We ran PBEsol on the (001) facet of PdSeS (P2$_{1}$/c, monoclinic) (8.5 Å thick film) and found that its surface energy per unit area is 0.62 J m-2.

When the (001) facet of TaNbW$_{2}$ (C2/c, monoclinic) (9.2 Å thick film) is calculated with PBE, the surface energy per unit area is 2.72 J m-2.

We ran PBEsol on the (10-10) surface of AuZn (P63/mmc) (6.8 Å film) and found that its surface energy per unit area is 0.75 J m-2.

We ran LDA on the (100) surface of CoP (Pnma) (10.0 Å film) (remark: doubtful: it includes the strain energy of another functional's geometry) and found that its surface energy per unit area is 2.68 J m-2.

We ran PBE on the (010) surface of Ag2PdO2 (Immm) (9.1 Å film) and found that its surface energy per unit area is 0.69 J m-2.

We ran MACE-MPA-0 (machine-learned potential) on the (010) facet of NiCu$_{4}$Al$_{5}$ (Cm, monoclinic) (4.1 Å thick film) and found that its surface energy per unit area is 1.27 J m-2.

We ran PET-OMAD-S (machine-learned potential) on the (001) facet of rock-salt YSb (18.6 Å thick film) and found that its surface energy per unit area is 0.62 J m-2.

When the (111) facet of AuCu3-type LaPd$_{3}$ (7.2 Å thick film) is calculated with PBEsol, the surface energy per unit area is 1.34 J m-2.

When the (001) facet of HfOS (P2$_{1}$3, cubic) (11.3 Å thick film) is calculated with r2SCAN+rVV10 (remark: doubtful: it includes the strain energy of another functional's geometry), the surface energy per unit area is 1.94 J m-2.

We ran PET-MAD-S 1.6 (machine-learned potential) on the (010) facet of In$_{2}$Al$_{2}$PAs$_{3}$ (Cm, monoclinic) (10.2 Å thick film) and found that its surface energy per unit area is 0.66 J m-2.

We ran PET-OMAD-S (machine-learned potential) on the (110) facet of wakefieldite (YVO$_{4}$) (5.0 Å thick film) and found that its surface energy per unit area is 0.77 J m-2.

When the (001) facet of ZnWO$_{4}$ (P2/c, monoclinic) (9.9 Å thick film) is calculated with PET-OMat-S (machine-learned potential), the surface energy per unit area is 1.04 J m-2.